{"compound": "Yb2RhRuO6", "space_group": "C2/m", "method": "r²SCAN", "electron occupation of the 4d subshell per ruthenium atom": 6.1, "centre of gravity of the occupied Ru 4d states with respect to the Fermi energy [eV]": -3.70, "electron occupation of the 2p subshell per oxygen atom": 4.9, "centre of gravity of the occupied O 2p states with respect to the Fermi energy [eV]": -4.84}
{"compound": "K2OsCdH6", "space_group": "P-3m1", "method": "r²SCAN", "electron occupation of the 1s subshell per hydrogen atom": 1.3, "band center ε_1s − E_VBM of occupied H states [eV]": -3.44}
{"compound": "Ni4CdP3", "space_group": "Imm2", "method": "r²SCAN", "electron occupation of the 3d subshell per nickel atom": 8.8, "centre of gravity of the occupied Ni 3d states with respect to the Fermi energy [eV]": -2.72, "electron occupation of the 4d subshell per cadmium atom": 10, "centre of gravity of the occupied Cd 4d states with respect to the Fermi energy [eV]": -9.37, "electron occupation of the 3p subshell per phosphorus atom": 3.9, "centre of gravity of the occupied P 3p states with respect to the Fermi energy [eV]": -4.97}
{"compound": "RbZnInCl6", "space_group": "P-31c", "method": "r2SCAN+rVV10", "electron occupation of the 5p subshell per indium atom": 1.4, "electron occupation of the 3p subshell per chlorine atom": 5.6, "band center ε_3p − E_VBM of occupied Cl states [eV]": -1.21}
{"compound": "BiSc3Te2", "space_group": "I4/mmm", "method": "r2SCAN+rVV10", "electron occupation of the 5s subshell per tellurium atom": 1.7, "centre of gravity of the occupied Te 5s states with respect to the Fermi energy [eV]": -12.91, "electron occupation of the 5p subshell per tellurium atom": 4.7, "centre of gravity of the occupied Te 5p states with respect to the Fermi energy [eV]": -4.60}
{"compound": "C14H12CdN6O6", "space_group": "P2_1/c", "method": "r2SCAN+rVV10", "electron occupation of the 2p subshell per nitrogen atom": 3.3, "band center ε_2p − E_VBM of occupied N states [eV]": -4.83, "electron occupation of the 1s subshell per hydrogen atom": 0.5, "band center ε_1s − E_VBM of occupied H states [eV]": -6.95}
{"compound": "La5Rh2Ag", "space_group": "I4/mcm", "method": "r²SCAN", "electron occupation of the 4d subshell per silver atom": 9.7, "centre of gravity of the occupied Ag 4d states with respect to the Fermi energy [eV]": -4.99}
{"compound": "Ca2P6O17", "space_group": "P2_1", "method": "r²SCAN", "electron occupation of the 3p subshell per phosphorus atom": 1.2, "band center ε_3p − E_VBM of occupied P states [eV]": -5.80, "electron occupation of the 2p subshell per oxygen atom": 5.0, "band center ε_2p − E_VBM of occupied O states [eV]": -2.84}
{"compound": "La8Fe2Co", "space_group": "P-1", "method": "r²SCAN", "electron occupation of the 3d subshell per cobalt atom": 7.9, "centre of gravity of the occupied Co 3d states with respect to the Fermi energy [eV]": -1.78}
{"compound": "Ba2Ir3AgSn4", "space_group": "P-4m2", "method": "r²SCAN", "electron occupation of the 5p subshell per barium atom": 6.0, "centre of gravity of the occupied Ba 5p states with respect to the Fermi energy [eV]": -13.30, "electron occupation of the 5d subshell per iridium atom": 8.3, "centre of gravity of the occupied Ir 5d states with respect to the Fermi energy [eV]": -2.21, "electron occupation of the 4d subshell per silver atom": 9.8, "centre of gravity of the occupied Ag 4d states with respect to the Fermi energy [eV]": -5.43}
{"compound": "Ca2Pd3Ge4Si", "space_group": "P-4m2", "method": "r²SCAN", "electron occupation of the 3p subshell per silicon atom": 2.8, "centre of gravity of the occupied Si 3p states with respect to the Fermi energy [eV]": -4.38}
{"compound": "Y6CrGe2S14", "space_group": "P1", "method": "r²SCAN", "electron occupation of the 4d subshell per yttrium atom": 1.7, "electron occupation of the 3d subshell per chromium atom": 4.8, "band center ε_3d − E_VBM of occupied Cr states [eV]": -2.43, "electron occupation of the 4s subshell per germanium atom": 1.2, "band center ε_4s − E_VBM of occupied Ge states [eV]": -11.83, "electron occupation of the 4p subshell per germanium atom": 2.2}
{"compound": "PbB12H12", "space_group": "P31c", "method": "r²SCAN", "electron occupation of the 6s subshell per lead atom": 1.9, "band center ε_6s − E_VBM of occupied Pb states [eV]": -5.41, "electron occupation of the 6p subshell per lead atom": 0.8, "band center ε_6p − E_VBM of occupied Pb states [eV]": -3.41, "electron occupation of the 2p subshell per boron atom": 2.4, "band center ε_2p − E_VBM of occupied B states [eV]": -2.55}
{"compound": "C17H10F6N2NiOS2", "space_group": "P-1", "method": "r2SCAN+rVV10", "electron occupation of the 2p subshell per nitrogen atom": 3.9, "band center ε_2p − E_VBM of occupied N states [eV]": -5.25, "electron occupation of the 1s subshell per hydrogen atom": 0.6, "band center ε_1s − E_VBM of occupied H states [eV]": -6.30, "electron occupation of the 3d subshell per nickel atom": 8.5, "band center ε_3d − E_VBM of occupied Ni states [eV]": -1.71}
{"compound": "ZrNiAuAl", "space_group": "P-6m2", "method": "r²SCAN", "electron occupation of the 4d subshell per zirconium atom": 3.1, "centre of gravity of the occupied Zr 4d states with respect to the Fermi energy [eV]": -2.69, "electron occupation of the 3d subshell per nickel atom": 8.9, "centre of gravity of the occupied Ni 3d states with respect to the Fermi energy [eV]": -2.07, "electron occupation of the 5d subshell per gold atom": 9.5, "centre of gravity of the occupied Au 5d states with respect to the Fermi energy [eV]": -6.03}
{"compound": "La4Rh2Au", "space_group": "I-42d", "method": "r²SCAN", "electron occupation of the 5d subshell per gold atom": 9.5, "centre of gravity of the occupied Au 5d states with respect to the Fermi energy [eV]": -5.29}